When the aqueous cleavage of the In-O bond of [In(OH)3-OSi(OH)3]⁻ (a cluster model of a silicate of In) by water (3 extra explicit H2O, pure water, hydrolysis reaction) is calculated with LC-ωPBE-D3(BJ)/SMD//B3LYP-D4 (remark: this method missed its lab check; includes the metal's uptake of water; the metal may hold too few waters; forms with a further bridge, which can be much lower, were left out), the reactant-complex free energy at 25 °C, referenced to the free reactants is 4.1 kJ/mol, the relative Gibbs free energy of the In–O cleavage TS at 25 °C (separated reactants = 0) is 24.0 kJ/mol and the ΔG(separated reactants → product complex) at 25 °C is 9.2 kJ/mol.

When the aqueous cleavage of the Si-Si bond of Si(SiH3)2F-SiH3 (a cluster model of silicon) by HF (3 further explicit waters, etchant at 1 mol/L, associative path) is calculated with ωB97M-V/SMD//B3LYP-D4 (remark: this method missed its lab check), the reactant-complex free energy at 25 °C, referenced to the free reactants is 26.2 kJ/mol, the ΔG(separated reactants → intermediate adduct) at 25 °C is 36.9 kJ/mol and the ΔG(separated reactants → product complex) at 25 °C is -76.9 kJ/mol.

When Si-H cleavage by H2O(l) in SiH(SiH3)2-H (cluster model for Si) (3 additional explicit water molecules, pure water, associative mechanism) is calculated with LC-ωPBE-D3(BJ)/SMD//B3LYP-D4 (remark: this method missed its lab check), the reactant-complex free energy at 25 °C, referenced to the free reactants is 21.9 kJ/mol, the ΔG(separated reactants → intermediate adduct) at 25 °C is 123.0 kJ/mol, the ΔG(TS2) vs. separated reactants (Si-H breaks, 2 H transfers, 25 °C) is 125.9 kJ/mol and the ΔG(separated reactants → product complex) at 25 °C is -21.3 kJ/mol.

When the cleavage of the Si–N bond of the silicon nitride cluster model Si(NHSiH3)(OH)2-NHSiH3 by H3PO4 in aqueous solution (extra explicit waters: 3, etchant: 1 M, mechanism: associative) is calculated with r2SCAN-D4/SMD//B3LYP-D4 (remark: this method missed its lab check), the reactant-complex free energy at 25 °C, referenced to the free reactants is 13.6 kJ/mol, the Gibbs free energy of the first transition state (Si-O bond formation) relative to the separated reactants at 25 °C is 36.3 kJ/mol, the ΔG(separated reactants → intermediate adduct) at 25 °C is -1.4 kJ/mol, the ΔG of TS2 vs. separated reactants (Si–N cleavage, 25 °C) is 13.8 kJ/mol and the ΔG(separated reactants → product complex) at 25 °C is -44.4 kJ/mol.

We ran ωB97M-V/SMD//B3LYP-D4 on the aqueous-phase oxidation by the HO2⁻ anion of the Si-Si bond in Si(OH)F-Si on a silicon (100) surface modeled by an edge of a ten-atom silicon cage with H termination (multistep oxidation in 1 M etchant with 3 extra explicit solvent waters) (remark: this method missed its lab check) and found that its reactant-complex free energy at 25 °C, referenced to the free reactants is -22.5 kJ/mol, its ΔG(separated reactants → intermediate adduct) at 25 °C is -32.2 kJ/mol, its G(TS2) − G(separated reactants) for Si–O bond making, Si–Si and O–O bond breaking and H transfer at 25 °C is -9.6 kJ/mol and its ΔG(separated reactants → product complex) at 25 °C is -541.6 kJ/mol.

We ran ωB97M-V/C-PCM//B3LYP-D4 on hydrolysis of the Hf–O bond in the HfO2 cluster model Hf(OH)2F-OHf(OH)3 by H2O in aqueous solution (3 extra explicit H2O, pure water, hydrolysis reaction) (remark: this method missed its lab check; includes the metal's uptake of water; the metal may hold too few waters; forms with a further bridge, which can be much lower, were left out) and found that its reactant-complex free energy at 25 °C, referenced to the free reactants is -178.2 kJ/mol, its relative Gibbs free energy of the Hf–O cleavage TS at 25 °C (separated reactants = 0) is -109.0 kJ/mol and its ΔG(separated reactants → product complex) at 25 °C is -125.5 kJ/mol.

When Si-N bond breaking by OH⁻ (aqueous, SiO_xN_y cluster model Si(NHSiH3)(OSiH3)(OH)-NHSiH3) (extra explicit waters: 3, etchant: 1 M, mechanism: associative) is calculated with LC-ωPBE-D3(BJ)/SMD//B3LYP-D4 (remark: this method missed its lab check), the reactant-complex free energy at 25 °C, referenced to the free reactants is 3.9 kJ/mol, the Gibbs free energy of the first transition state (Si-O bond formation) relative to the separated reactants at 25 °C is 47.0 kJ/mol, the ΔG for forming the first intermediate, an adduct, from the separate reactants at 25 °C is 6.6 kJ/mol, the free energy of the hydrogen-transfer transition state TS2 with respect to the isolated reactants at 25 °C is 42.9 kJ/mol, the Gibbs energy ΔG of the 2nd intermediate (addition complex) relative to the infinitely separated reactants at 25 °C is 36.3 kJ/mol and the ΔG(separated reactants → product complex) at 25 °C is -33.2 kJ/mol.

When the aqueous oxidation of the Si-H bond of Si(SiH3)3-H (a cluster model of silicon) by H2O2 with F⁻ (3 extra waters included explicitly, relative to the preassociated etchant at 1 M, multistep oxidation path) is calculated with r2SCAN-D4/SMD//B3LYP-D4 (remark: this method missed its lab check), the reactant-complex free energy at 25 °C, referenced to the free reactants is 26.9 kJ/mol, the Gibbs free energy of the first transition state (Si-F bond formation) relative to the separated reactants at 25 °C is 75.2 kJ/mol, the ΔG(separated reactants → intermediate adduct) at 25 °C is 55.8 kJ/mol, the ΔG‡ of TS2 for H transfer with O–H formation, Si–H cleavage and O–O cleavage at 25 °C, measured from the separated reactants is 85.1 kJ/mol and the ΔG(separated reactants → product complex) at 25 °C is -378.6 kJ/mol.

When the aqueous cleavage of the Sn-O bond of Sn(OH)3-OZn(OH)(H2O)2 (a cluster model of an oxide of In, Ga, Zn or Sn, such as IGZO or ITO) by F⁻ (3 additional explicit H₂O, etchant at 1 mol L⁻¹, path starting with binding of the new group at the metal center) is calculated with PBE0-D3(BJ)/SMD//B3LYP-D4 (remark: this method missed its lab check; includes the metal's uptake of water; the metal may hold too few waters; forms with a further bridge, which can be much lower, were left out), the reactant-complex free energy at 25 °C, referenced to the free reactants is -77.4 kJ/mol, the Gibbs free energy of the first transition state (Sn-F bond formation) relative to the separated reactants at 25 °C is -40.0 kJ/mol, the Gibbs free energy of the intermediate (bond intact, new non-water ligand on the metal) relative to the separated reactants at 25 °C is -88.6 kJ/mol, the ΔG of TS2 vs. separated reactants (Sn–O cleavage, 25 °C) is -38.8 kJ/mol and the ΔG(separated reactants → product complex) at 25 °C is -76.5 kJ/mol.

We ran ωB97M-V/SMD//B3LYP-D4 on water-induced Ge–Ge bond scission in the Ge(GeH3)2(OH)-GeH3 cluster model of germanium in aqueous solution (extra explicit H2O: 3, medium: pure water, mechanism: direct with no adduct) (remark: this method missed its lab check) and found that its reactant-complex free energy at 25 °C, referenced to the free reactants is 14.1 kJ/mol, its ΔG of the intermediate vs. separated reactants (bond broken, new group bound to the center, 25 °C) is 129.5 kJ/mol and its ΔG(separated reactants → product complex) at 25 °C is 14.4 kJ/mol.

We ran LC-ωPBE-D3(BJ)/SMD//B3LYP-D4 on the reaction in which H2O2 in water oxidizes the gallium–phosphorus bond of the GaP model cluster GaCl2(H2O)-PH2 (multistep oxidation in 1 M etchant with 3 extra explicit solvent waters) (remark: this method missed its lab check; includes the metal's uptake of water; the metal may hold too few waters) and found that its reactant-complex free energy at 25 °C, referenced to the free reactants is 7.7 kJ/mol, its Gibbs energy of the first transition state relative to the separated reactants (P-O forms, O-O breaks and H transfer, 25 °C) is 123.9 kJ/mol, its Gibbs energy of the first intermediate relative to the separated reactants (with the bond whole and no new group other than water on the metal after the oxidant has split, 25 °C) is -343.3 kJ/mol, its Gibbs energy of the second intermediate relative to the separated reactants (with the bond whole and no new group other than water on the metal after the oxidant has split, 25 °C) is -330.4 kJ/mol, its ΔG‡ for Ga-O bond formation via TS3 measured from the separated reactants at 25 °C is -313.8 kJ/mol and its Gibbs energy of the third intermediate relative to the separated reactants (with the bond whole and a new group other than water on the metal after the oxidant has split, 25 °C) is -320.5 kJ/mol.

When the aqueous cleavage of the Ge-Cl bond of Ge(OH)3-Cl by HF with H3O⁺ (associative route in 1 M pre-associated etchant with 3 extra explicit solvent waters) is calculated with ωB97M-V/C-PCM//B3LYP-D4 (remark: this method missed its lab check), the reactant-complex free energy at 25 °C, referenced to the free reactants is 34.1 kJ/mol, the Gibbs free energy difference ΔG at 25 °C of transition state 1 (Ge-F formation accompanied by H transfer) with respect to the sum of the isolated reactants is 30.7 kJ/mol, the ΔG(separated reactants → intermediate adduct) at 25 °C is 30.1 kJ/mol, the ΔG of TS2 vs. separated reactants (Ge–Cl cleavage, 25 °C) is 59.4 kJ/mol and the ΔG(separated reactants → product complex) at 25 °C is 61.9 kJ/mol.

When the breaking of the Si-N bond in a cluster model of SiCN, Si(NH2)3-NHCH3, on reaction with HF in the aqueous phase (extra explicit waters: 3, etchant: 1 M, mechanism: associative) is calculated with r2SCAN-D4/SMD//B3LYP-D4 (remark: this method missed its lab check), the reactant-complex free energy at 25 °C, referenced to the free reactants is -19.4 kJ/mol, the Gibbs free energy of the first transition state (Si-F bond formation) relative to the separated reactants at 25 °C is -1.0 kJ/mol, the ΔG(separated reactants → intermediate adduct) at 25 °C is -59.2 kJ/mol, the ΔG of TS2 vs. separated reactants (Si–N cleavage, 25 °C) is -34.4 kJ/mol and the ΔG(separated reactants → product complex) at 25 °C is -107.0 kJ/mol.

When hydrolysis of the B–O bond in the B2O3 cluster model B(OH)2-OB(OH)2 by H2O in aqueous solution (3 additional explicit water molecules, pure water, associative mechanism) is calculated with ωB97M-V/C-PCM//B3LYP-D4 (remark: this method missed its lab check), the reactant-complex free energy at 25 °C, referenced to the free reactants is 5.4 kJ/mol, the Gibbs free energy of the first transition state (B-O bond formation) relative to the separated reactants at 25 °C is 40.1 kJ/mol, the ΔG for forming the first intermediate, an adduct, from the separate reactants at 25 °C is 40.2 kJ/mol, the Gibbs energy ΔG of the 2nd intermediate (addition complex) relative to the infinitely separated reactants at 25 °C is 52.0 kJ/mol, the Gibbs energy ΔG at 25 °C of the third intermediate (an adduct) referenced to infinitely separated reactants is 53.1 kJ/mol and the ΔG_TS4 relative to the sum of the isolated reactants (B-O scission, T = 25 °C) is 54.2 kJ/mol.

When the aqueous cleavage of the Si-N bond of Si(NHSiH3)2(OH)-NHSiH3 (a cluster model of silicon nitride) by NH2OH (by its O) (extra explicit waters: 3, etchant: 1 M, mechanism: associative) is calculated with PBE0-D3(BJ)/SMD//B3LYP-D4 (remark: this method missed its lab check), the reactant-complex free energy at 25 °C, referenced to the free reactants is 12.3 kJ/mol, the Gibbs free energy of the first transition state (Si-O bond formation) relative to the separated reactants at 25 °C is 56.9 kJ/mol, the ΔG for forming the first intermediate, an adduct, from the separate reactants at 25 °C is 53.3 kJ/mol, the free energy of the hydrogen-transfer transition state TS2 with respect to the isolated reactants at 25 °C is 58.2 kJ/mol, the Gibbs energy ΔG of the 2nd intermediate (addition complex) relative to the infinitely separated reactants at 25 °C is 34.9 kJ/mol and the Gibbs energy ΔG at 25 °C of the third intermediate (an adduct) referenced to infinitely separated reactants is 35.0 kJ/mol.

We ran r2SCAN-D4/SMD//B3LYP-D4 on the cleavage of the Si–N bond of the silicon nitride cluster model Si(NH2)F2-NH2 by H3PO4 in aqueous solution (extra explicit waters: 3, etchant: 1 M, mechanism: associative) (remark: this method missed its lab check) and found that its reactant-complex free energy at 25 °C, referenced to the free reactants is 11.1 kJ/mol, its Gibbs free energy difference ΔG at 25 °C of transition state 1 (Si-O formation accompanied by H transfer) with respect to the sum of the isolated reactants is 12.5 kJ/mol, its ΔG for forming the first intermediate, an adduct, from the separate reactants at 25 °C is 12.5 kJ/mol, its Gibbs energy ΔG of the 2nd intermediate (addition complex) relative to the infinitely separated reactants at 25 °C is -40.3 kJ/mol, its Gibbs energy ΔG at 25 °C of the third intermediate (an adduct) referenced to infinitely separated reactants is -43.0 kJ/mol and its Gibbs free energy change at 25 °C from the isolated reactants to the third transition state (transfer of hydrogen) is -33.6 kJ/mol.

We ran PBE0-D3(BJ)/SMD//B3LYP-D4 on the aqueous cleavage of the Si-N bond of Si(OH)3-NH2 (a cluster model of silicon nitride) by two HF (3 further explicit waters, etchant at 1 mol/L, its parts already together, associative path) (remark: this method missed its lab check) and found that its reactant-complex free energy at 25 °C, referenced to the free reactants is -13.9 kJ/mol, its Gibbs free energy difference ΔG at 25 °C of transition state 1 (Si-F formation accompanied by H transfer) with respect to the sum of the isolated reactants is 0.9 kJ/mol, its ΔG(separated reactants → intermediate adduct) at 25 °C is -42.1 kJ/mol, its ΔG of TS2 vs. separated reactants (Si–N cleavage, 25 °C) is -23.4 kJ/mol and its ΔG(separated reactants → product complex) at 25 °C is -76.6 kJ/mol.

When Si–H bond breaking by F⁻ attack on Si(GeH3)F2-H in water (cluster model for SiGe) (extra explicit waters: 3, etchant: 1 M, mechanism: associative) is calculated with DLPNO-CCSD(T)/CBS//B3LYP-D4 plus ωB97M-V/SMD solvation (remark: this method missed its lab check), the reactant-complex free energy at 25 °C, referenced to the free reactants is 50.7 kJ/mol, the ΔG for forming the first intermediate, an adduct, from the separate reactants at 25 °C is -7.8 kJ/mol, the Gibbs energy of the second transition state relative to the separated reactants (Si-O forms and Si-F breaks, 25 °C) is 58.2 kJ/mol, the Gibbs energy ΔG of the 2nd intermediate (addition complex) relative to the infinitely separated reactants at 25 °C is 33.2 kJ/mol, the ΔG‡ for Si-F bond formation via TS3 measured from the separated reactants at 25 °C is 72.5 kJ/mol and the Gibbs energy ΔG at 25 °C of the third intermediate (an adduct) referenced to infinitely separated reactants is 22.0 kJ/mol.

When the aqueous oxidation of the Ge-Ge bond of Ge(OH)3-GeH3 (a cluster model of germanium) by peracetic acid (3 further explicit waters, etchant at 1 mol/L, multistep oxidation) is calculated with LC-ωPBE-D3(BJ)/SMD//B3LYP-D4 (remark: this method missed its lab check), the reactant-complex free energy at 25 °C, referenced to the free reactants is 20.0 kJ/mol, the Gibbs free energy of the first transition state (Ge-O bond formation) relative to the separated reactants at 25 °C is 78.4 kJ/mol, the ΔG(separated reactants → intermediate adduct) at 25 °C is 69.7 kJ/mol, the free energy of the second transition state (formation of the Ge-O bond with cleavage of the Ge-Ge and O-O bonds) with respect to the isolated reactants at 25 °C is 142.4 kJ/mol and the ΔG(separated reactants → product complex) at 25 °C is -356.1 kJ/mol.

When Si–C bond cleavage in the SiC or SiCO cluster model Si(CH2SiH3)F2-CH2SiH3 by HF2⁻ in aqueous solution (extra explicit waters: 3, etchant: 1 M, mechanism: associative) is calculated with ωB97M-V/SMD//B3LYP-D4 (remark: this method missed its lab check), the reactant-complex free energy at 25 °C, referenced to the free reactants is 29.4 kJ/mol, the Gibbs free energy of the first transition state (Si-F bond formation) relative to the separated reactants at 25 °C is 39.7 kJ/mol, the ΔG(separated reactants → intermediate adduct) at 25 °C is 24.5 kJ/mol, the Gibbs energy at 25 °C of the second transition state, where the Si–C bond is cleaved and hydrogen is transferred, referenced to infinitely separated reactants is 137.4 kJ/mol and the ΔG(separated reactants → product complex) at 25 °C is -92.2 kJ/mol.

We ran ωB97M-V/C-PCM//B3LYP-D4 on the aqueous cleavage of the Si-H bond of Si(SiH3)3-H (a cluster model of silicon) by acid hydrolysis with H3O⁺ (3 more waters included explicitly, 1 mol dm⁻³ etchant, proceeds directly with no adduct) (remark: this method missed its lab check; probably too high, as the hydronium must stay beside the bond) and found that its reactant-complex free energy at 25 °C, referenced to the free reactants is 45.3 kJ/mol, its ΔG(separated reactants → TS) at 25 °C for Si–H rupture accompanied by Si–O formation and 3 H transfers is 141.1 kJ/mol and its ΔG(separated reactants → product complex) at 25 °C is 7.5 kJ/mol.

When H3PO4-promoted hydrolytic cleavage of the Si–N bond of Si(OSiH3)(NH2)2-NHSiH3 (a cluster representing silicon oxynitride) in water (extra explicit waters: 3, etchant: 1 M, mechanism: associative) is calculated with ωB97M-V/SMD//B3LYP-D4 (remark: this method missed its lab check), the reactant-complex free energy at 25 °C, referenced to the free reactants is 4.4 kJ/mol, the ΔG for forming the first intermediate, an adduct, from the separate reactants at 25 °C is -19.4 kJ/mol, the G(TS2, 2 H transfers) − G(separated reactants) at 25 °C is -7.5 kJ/mol, the Gibbs energy ΔG of the 2nd intermediate (addition complex) relative to the infinitely separated reactants at 25 °C is -49.8 kJ/mol, the ΔG‡ for Si-O bond formation via TS3 measured from the separated reactants at 25 °C is -5.5 kJ/mol and the Gibbs energy ΔG at 25 °C of the third intermediate (an adduct) referenced to infinitely separated reactants is -36.8 kJ/mol.

When Cl⁻-induced Ge–O bond scission in the GeO2 model cluster Ge(OH)3-OGe(OH)3 in water (extra explicit waters: 3, etchant: 1 M, mechanism: associative) is calculated with r2SCAN-D4/SMD//B3LYP-D4 (remark: this method missed its lab check), the reactant-complex free energy at 25 °C, referenced to the free reactants is -12.3 kJ/mol, the Gibbs free energy of the first transition state (Ge-Cl bond formation) relative to the separated reactants at 25 °C is 18.1 kJ/mol, the ΔG(separated reactants → intermediate adduct) at 25 °C is 6.6 kJ/mol, the ΔG of TS2 vs. separated reactants (Ge–O cleavage, 25 °C) is 56.4 kJ/mol and the ΔG(separated reactants → product complex) at 25 °C is 10.2 kJ/mol.

We ran r2SCAN-D4/SMD//B3LYP-D4 on Si-Si bond cleavage by aqueous OH⁻ in the Si(OSiH3)(SiH3)2-SiH3 cluster model of silicon beneath its native oxide (extra explicit waters: 3, etchant: 1 M, mechanism: associative) (remark: this method missed its lab check) and found that its reactant-complex free energy at 25 °C, referenced to the free reactants is 33.6 kJ/mol, its ΔG for forming the first intermediate, an adduct, from the separate reactants at 25 °C is 19.8 kJ/mol, its ΔG_TS2 (Si-Si breaking, T = 25 °C, relative to the free reactants) is 36.7 kJ/mol, its ΔG of the second intermediate vs. separated reactants (bond broken, new group bound to the center, 25 °C) is 12.0 kJ/mol and its ΔG(separated reactants → product complex) at 25 °C is -97.3 kJ/mol.

When the Si-H cleavage reaction between the NH2O⁻ anion and the native oxide layer on Si in aqueous media (cluster model: Si(OSiH3)3-H) (extra explicit waters: 3, etchant: 1 M, mechanism: associative) is calculated with ωB97M-V/C-PCM//B3LYP-D4 (remark: this method missed its lab check), the reactant-complex free energy at 25 °C, referenced to the free reactants is 38.0 kJ/mol, the ΔG for forming the first intermediate, an adduct, from the separate reactants at 25 °C is -18.2 kJ/mol, the ΔG(separated reactants → TS2) for Si–O bond formation with transfer of H at 25 °C is 29.9 kJ/mol, the Gibbs energy ΔG of the 2nd intermediate (addition complex) relative to the infinitely separated reactants at 25 °C is 14.6 kJ/mol, the Gibbs energy of the third transition state relative to the separated reactants (Si-H breaks and H transfer, 25 °C) is 38.3 kJ/mol and the ΔG(separated reactants → product complex) at 25 °C is -100.6 kJ/mol.

We ran r2SCAN-D4/SMD//B3LYP-D4 on hydrolysis of the Ga–P bond in the GaP cluster model Ga(OH)2(H2O)-PH2 by H2O in aqueous solution (2 extra explicit H2O, pure water, hydrolysis reaction) (remark: this method missed its lab check; includes the metal's uptake of water; the metal may hold too few waters) and found that its reactant-complex free energy at 25 °C, referenced to the free reactants is -14.3 kJ/mol, its TS1 Gibbs energy minus the sum of the isolated reactant Gibbs energies (H transfer, T = 25 °C) is 39.3 kJ/mol, its Gibbs energy of the reaction intermediate referenced to the infinitely separated reactants (bond still intact, nothing newly coordinated to the metal except water, 25 °C) is 11.0 kJ/mol and its ΔG(separated reactants → product complex) at 25 °C is -12.8 kJ/mol.

We ran LC-ωPBE-D3(BJ)/SMD//B3LYP-D4 on the aqueous cleavage of the Si-H bond of Si(OSiH3)2(SiH3)-H (a cluster model of silicon's native oxide) by F⁻ (extra explicit waters: 3, etchant: 1 M, mechanism: associative) (remark: this method missed its lab check) and found that its reactant-complex free energy at 25 °C, referenced to the free reactants is 29.5 kJ/mol, its ΔG(separated reactants → intermediate adduct) at 25 °C is 30.2 kJ/mol, its ΔG‡ of TS2 (Si–H scission with H transfer, 25 °C) measured from the separated reactants is 77.0 kJ/mol and its ΔG(separated reactants → product complex) at 25 °C is -51.2 kJ/mol.

We ran ωB97M-V/SMD//B3LYP-D4 on Si–H bond cleavage in SiHF2-H by HF2⁻ in aqueous solution (extra explicit waters: 3, etchant: 1 M, mechanism: associative) (remark: this method missed its lab check) and found that its reactant-complex free energy at 25 °C, referenced to the free reactants is 27.5 kJ/mol, its ΔG for forming the first intermediate, an adduct, from the separate reactants at 25 °C is -9.4 kJ/mol, its Gibbs energy ΔG of the 2nd intermediate (addition complex) relative to the infinitely separated reactants at 25 °C is 20.8 kJ/mol, its Gibbs energy of the third transition state relative to the separated reactants (Si-H breaks and H transfer, 25 °C) is 31.2 kJ/mol and its ΔG(separated reactants → product complex) at 25 °C is -121.6 kJ/mol.

We ran LC-ωPBE-D3(BJ)/SMD//B3LYP-D4 on hydrolysis of the Ga–As bond in the GaAs cluster model Ga(OH)2(H2O)-AsH2 by H2O in aqueous solution (no further explicit waters, etchant at 1 mol/L, hydrolysis) (remark: this method missed its lab check; includes the metal's uptake of water; the metal may hold too few waters) and found that its reactant-complex free energy at 25 °C, referenced to the free reactants is 9.0 kJ/mol, its Gibbs energy of the first transition state relative to the separated reactants (2 H transfers, 25 °C) is 84.0 kJ/mol, its Gibbs energy of the reaction intermediate referenced to the infinitely separated reactants (bond still intact, nothing newly coordinated to the metal except water, 25 °C) is 13.1 kJ/mol and its ΔG(separated reactants → product complex) at 25 °C is 15.6 kJ/mol.

When Si–N bond cleavage by F⁻ in the silicon nitride cluster model Si(NH2)2F-NHSiH3 in aqueous solution (extra explicit waters: 2, etchant: 1 M, mechanism: associative) is calculated with LC-ωPBE-D3(BJ)/SMD//B3LYP-D4 (remark: this method missed its lab check), the reactant-complex free energy at 25 °C, referenced to the free reactants is 28.1 kJ/mol, the Gibbs free energy difference ΔG at 25 °C of transition state 1 (Si-O formation accompanied by H transfer) with respect to the sum of the isolated reactants is 77.4 kJ/mol, the ΔG for forming the first intermediate, an adduct, from the separate reactants at 25 °C is 40.2 kJ/mol, the G(TS2, 2 H transfers) − G(separated reactants) at 25 °C is 47.8 kJ/mol, the Gibbs energy ΔG of the 2nd intermediate (addition complex) relative to the infinitely separated reactants at 25 °C is -7.0 kJ/mol and the ΔG‡ for Si-F bond formation via TS3 measured from the separated reactants at 25 °C is 60.1 kJ/mol.

We ran PBE0-D3(BJ)/SMD//B3LYP-D4 on Ge–Ge oxidation in GeHF2–GeH3 (Ge cluster model) by HO2⁻(aq) (multistep oxidation in 1 M etchant with 3 extra explicit solvent waters) (remark: this method missed its lab check) and found that its reactant-complex free energy at 25 °C, referenced to the free reactants is 20.8 kJ/mol, its ΔG(separated reactants → intermediate adduct) at 25 °C is -23.0 kJ/mol, its G(TS2) − G(separated reactants) for Ge–O bond making, Ge–Ge and O–O bond breaking and H transfer at 25 °C is 43.2 kJ/mol and its ΔG(separated reactants → product complex) at 25 °C is -404.8 kJ/mol.

When splitting of Si(CH3)3–OSiH3 (a cluster mimicking low-k organosilica) at the Si–O bond by F⁻ in water (extra explicit waters: 3, etchant: 1 M, mechanism: associative) is calculated with ωB97M-V/SMD//B3LYP-D4 (remark: this method missed its lab check), the reactant-complex free energy at 25 °C, referenced to the free reactants is 35.8 kJ/mol, the Gibbs free energy of the first transition state (Si-F bond formation) relative to the separated reactants at 25 °C is 85.9 kJ/mol, the ΔG(separated reactants → intermediate adduct) at 25 °C is 74.9 kJ/mol, the ΔG of TS2 vs. separated reactants (Si–O cleavage, 25 °C) is 82.6 kJ/mol and the ΔG(separated reactants → product complex) at 25 °C is 55.0 kJ/mol.